Simulation summary

| Compound | System | Theory | Remark | Local s spin magnetization inside the PAW sphere [electrons] | l = 1 projected spin population in the atom's PAW augmentation sphere [electrons] |
|---|---|---|---|---|---|
| InGaZnO4 (amorphous, low density, 5.24 g/cm³) | O atom (neighbours Ga at 1.88 Å (which has 4 O), Zn at 1.98 Å (4 O), In at 2.24 Å (7 O); 2.75 Å from the defect) at an O vacancy (charge +1; the missing O was bonded to 1 In, 2 Ga and 1 Zn; nearest metals Ga at 1.8 Å, Ga at 1.9 Å, In at 2.7 Å, Zn at 2.9 Å and Zn at 3.7 Å) | DFT-r2SCAN | a learned potential made the glass; this form is never the stable one in HSE06 | 0.003 | 0.061 |